Simulation summary

compound	symmetry	system	theory	remark	result
β-trisilicon tetranitride	No. 176	Pd_Si, net spin 2 μB at charge -2 and 1 μB at charge -3	DFT-HSE06	such energies were too low in their lab check	vertical PL energy, conduction band electron captured by the defect at q = -2 0.93 eV; vertical defect-to-conduction-band transition energy, initial charge -3 3.34 eV; E_em for hole capture at q = -3 (vertical, if radiative) 2.43 eV; vertical photoionization energy for hole emission from charge state -2 4.83 eV
reduced-density amorphous InGaZnO4 (ρ = 5.53 g cm⁻³)	-	12 O atoms (those within 4 Å of the defect) at an O vacancy (charge +2; the missing O was bonded to 1 Ga and 2 Zn; nearest metals Zn at 2.3 Å, Ga at 2.3 Å, Ga at 3.0 Å, Zn at 3.2 Å and Ga at 3.8 Å)	DFT-r2SCAN	not checked against measurements; a learned potential made the glass; includes a lasting rearrangement of the glass; without the cell's charged background, about 0.2 eV higher per unit of positive charge	site-averaged initial-state O 1s CLBE shift relative to the same sites without the defect 0.03 eV
α-cristobalite SiO2(101) slab with single (Q3) silanols at a coverage of 4.9 nm⁻²	-	Hf atom (bonded to 4 O, and to 2 O of the surface) of intact adsorbed Hf(OMe)4, coverage 0.61 per nm²	r2SCAN on r2SCAN+rVV10 geometries	-	ground-state Bader charge of Hf 2.61 e; Bader charge of Hf with the core hole (hole charge included) 2.76 e; number of electrons gained by the adsorbate on core-hole formation from Bader analysis, which overestimates the charge transfer 0.14
monoclinic HfO2	P21/c	Cu on Hf's site, charge +1, spin 1, about C1 symmetry, nucleus: O with 3 Hf at 2.07 to 2.17 Å and 1 O at 2.30 Å, 4.97 Å from the atom with the most spin	r2SCAN on HSE06 geometries	a lower, rearranged state exists; the ground state is unsure	quadrupolar coupling constant χ of oxygen-17 -3.36 MHz; integrated spin magnetization in the atom's Voronoi volume 0.242 electrons
adsorbate-free Si(001)-(2×1)	-	reaction SiHCl3(g) → SiCl3* + H* (dissociative adsorption) at the two atoms of one dimer (bare Si and bare Si), 2.36 nm² cell	RPBE//r2SCAN+rVV10	r2SCAN+rVV10 missed its lab check on barriers	activation barrier relative to the adsorbed state 0.44 eV; energy of the transition state above the separated reactants 0.60 eV; activation energy for the back reaction 2.13 eV; ΔE‡_overall, largest rise from any state to a subsequent one 0.60 eV
bond scission CH3CH2OH(a) → CH2CH2OH(a) + H(a) on Ru(0001) with an ethylbenzene adlayer of 1.3 molecules/nm²	-	1.59 nm² cell, PhEt: ethylbenzene	RPBE//rev-vdW-DF2	-	transition-state energy relative to the separately adsorbed products 1.09 eV
bare Mo(110)	-	reaction MoO2Cl2 → MoO2Cl* + Cl* at a full inhibitor layer of benzotriazole (bound by benzotriazole → C6H5N3*; 2.0 per nm²), 1.54 nm² cell, gas at 10 Pa	transition-state theory on optB88-vdW//r2SCAN+rVV10	not checked against measurements; the inhibitors move aside, over an unknown barrier; the product can fall back, so it assumes a further step that takes 1 s; with estimated vibrations	common logarithm of the net per-site reaction rate in s⁻¹ at 250 °C, competition from other reactions ignored -4.4; common logarithm of the net per-site reaction rate in s⁻¹ at 400 °C, competition from other reactions ignored -3.5; common logarithm of the net per-site reaction rate in s⁻¹ at 550 °C, competition from other reactions ignored -2.8
5-layer stack of GaSe in AbbA BccB CaaC AbbA BccB stacking	-	sites lettered from the bottom, anions in capitals	rev-vdW-DF2 with spin-orbit coupling	not checked against measurements	CBM energy at the Γ point referenced to the top-surface vacuum level -4.470 eV; layer-resolved CBM weight (layer 1, numbered bottom to top) 19 %; layer-resolved CBM weight (layer 2, numbered bottom to top) 25 %; layer-resolved CBM weight (layer 3, numbered bottom to top) 25 %; layer-resolved CBM weight (layer 4, numbered bottom to top) 19 %; layer-resolved CBM weight (layer 5, numbered bottom to top) 12 %
H-covered Ge(001)-2×1	-	reaction BCl3(g) + H* → BCl2* + HCl(g) (exchange with a surface group; the two bonds swap partners) at a surface Ge atom, 2.56 nm² cell	r2SCAN+rVV10	-	R(B-Ge) in the transition-state geometry, new bond 2.22 Å; R(Cl-H) in the transition-state geometry, new bond 1.57 Å; TS bond length of the Ge–H bond that is cleaved 1.97 Å; TS bond length of the B–Cl bond that is cleaved 2.35 Å; lower bound on the imaginary frequency of the transition state 636 cm⁻¹
a-In-Zn-O (cation ratio In:Zn = 1:2)	-	O atom (neighbours Zn at 2.00 Å (which has 4 O), In at 2.05 Å (5 O), In at 2.10 Å (5 O); 2.54 Å from the defect) at an O vacancy holding one H (charge +1; as H on metal; the missing O was bonded to 2 In and 2 Zn; nearest metals Zn at 2.0 Å, Zn at 2.1 Å, In at 2.1 Å, In at 2.4 Å and Zn at 3.4 Å)	DFT-r2SCAN	such values missed their lab check; a learned potential made the glass	oxygen-17 quadrupolar coupling C_Q 5.63 MHz; electric field gradient asymmetry parameter 0.55
pre-reaction complex of the gas-phase ligand exchange MoOCl3 + AlH3 → MoH(O)Cl2 + AlH2Cl	-	doublet	PW6B95-D3(BJ)//ωB97X-D3(BJ)	not checked against measurements	enthalpy relative to the separated reactants at 298 K -126.0 kJ/mol
polar orthorhombic (Pca21) HfO2 with Ca on 6.25% of the cation sites and compensating vacancies on 3.12% of the O sites	-	stress-free, one quasi-random Hf30Ca2O62 cell	r2SCAN+rVV10	-	average Born effective charge of Ca 2.54 e; average Born effective charge of Hf 5.14 e; average Born effective charge of O -2.57 e
non-crystalline In2O3	-	O atom (bonded to 3 In; 1.71 Å from the defect) at interstitial H (charge +1; as a hydroxyl; nearest metals In at 2.6 Å, In at 2.7 Å, In at 2.8 Å, In at 2.9 Å and In at 3.1 Å)	DFT-r2SCAN	such values missed their lab check; a learned potential made the glass	oxygen-17 quadrupolar coupling C_Q 2.98 MHz; electric field gradient asymmetry parameter 0.59
one Ti atom replacing one Si atom 2.5 Å under the Si-terminated (112) face of WSi2 in its tetragonal form	-	-	r2SCAN+rVV10 on rescaled rev-vdW-DF2 geometries	the same calculation in rev-vdW-DF2 missed its lab check on pure metals	ΔE_sub (Ti from Ti(s), Si to Si(s)) 0.13 eV; E_seg (vs. equivalent site 4.4 Å deep, negative when this site is preferred) -0.45 eV
HF adsorbed on bare NiSi(010), in the setting Pnma, whose b is the shortest axis	-	coverage 0.89 per nm², intact	r2SCAN+rVV10	not checked against measurements; the thin slab distorts; the surface is metastable, as it has a lower form; at best metastable, as a reacted form is lower in r2SCAN+rVV10	adsorption energy, negative when adsorption is favourable -0.36 eV
Ti5 cluster on Al(111)	-	lowest heaped or upright form	r2SCAN+rVV10	-	smallest Ti-Ti separation within the cluster 2.54 Å; min. distance to a surface aluminum atom 2.58 Å; m_s of the cluster (Hirshfeld, net) 2.6 Bohr magnetons; metal–support adhesion energy of the whole cluster, with the free cluster held in its adsorbed shape (positive if bound) 9.35 eV
amorphous Ga-Zn oxide (Ga:Zn = 1:1)	-	O atom (bonded to 1 Ga and 3 Zn; 2.68 Å from the defect) at an O vacancy holding one H (charge -1; as H on metal; the missing O was bonded to 3 Ga; nearest metals Ga at 1.8 Å, Ga at 1.9 Å, Ga at 2.3 Å, Zn at 3.1 Å and Zn at 3.2 Å)	DFT-r2SCAN	not checked against measurements; a learned potential made the glass; metals trap two of the electrons, and in HSE06 such forms are almost never as stable as charge +1; without the cell's charged background, about 0.2 eV higher per unit of positive charge; with the core hole its sign may differ	initial-state oxygen 1s core-electron binding energy minus its mean value in the film without defects -0.23 eV; initial-state oxygen 1s core-electron binding energy minus that of the same atom without the defect -0.13 eV
hydrolysis of the Ga–P bond in the GaP cluster model GaCl2(H2O)-PH2 by H2O in aqueous solution	-	3 further explicit waters, in pure water, hydrolysis	ωB97M-V/SMD//B3LYP-D4	this method missed its lab check; in ωB97M-V/SMD it lies below a neighboring minimum, so is no barrier from that side; includes the metal's uptake of water; the metal may hold too few waters	ΔG of TS2 vs. separated reactants (Ga–P cleavage, 25 °C) 11.6 kJ/mol
interstitial O in amorphous Ga-Zn oxide (Ga:Zn = 2:1)	-	at a site where it rests at charge 0 as a peroxide ion, with O bonded to Ga at 2.06 Å, Ga at 2.22 Å, and O bonded to Ga at 1.95 Å, Ga at 2.08 Å	DFT-r2SCAN	a learned potential made the glass; not checked against measurements, and a related check on crystals missed; the RPA puts such levels lower in energy; one site in one model	(0/2−) CTL below the CBM 1.16 eV
freestanding ZrO2 membrane with (100) faces and 6 cation layers, derived from the monoclinic P21/c polymorph	-	with 2 H2O taken up on each face per 28 Å² cell	HSE06 on r2SCAN+rVV10 geometries	not checked against measurements; sensitive to the arrangement of H; the k-mesh can miss a band edge	electron affinity from the bulk CBM, averaged over both surfaces 2.31 eV
gas-phase dissociative ionization e⁻ + ScCl2(OiPr) → ScCl2 + OiPr⁺ (rearranged) + 2 e⁻	-	-	B2GP-PLYP-D3(BJ)//ωB97X-D3(BJ)	not checked against measurements	E_th (thermochemical, 0 K) 11.00 eV
hydrogen-passivated (2×1) reconstruction of the silicon (001) surface, outside the reaction site	-	reaction PH3(g) → PH2* + H* (dissociative adsorption) at the two atoms of one dimer (bare Ge and bare Ge), 2.36 nm² cell	transition-state theory on ωB97M-V//r2SCAN+rVV10	r2SCAN+rVV10 missed its lab check on barriers	log10 of the surface reaction rate constant in s⁻¹, starting from the adsorbed state, at 800 °C 7.7; log10 of the surface reaction rate constant in s⁻¹, starting from the adsorbed state, at 1000 °C 8.4
HCl on fluorinated wurtzite ZnO(10-10) with 11.9 F/nm²	-	coverage 0.75 per nm², intact	HSE06-D3//r2SCAN+rVV10	not checked against measurements; the surface is metastable, as it has a lower form; at best metastable, as a reacted form is lower in r2SCAN+rVV10	adsorption energy, negative when adsorption is favourable -0.35 eV
alpha-Al2O3	R-3c	interstitial Ir, net spin 0 μB at charge +3 and 1 μB at charge +2, in a metastable form at charge +2	DFT-HSE06	the same atoms are lower as another defect; the carrier changes its orbital on the way; from an extrapolated curve; such barriers missed their lab check, and real ones can be far lower	classical activation energy for electron capture at charge +3, from the CC diagram 0.42 eV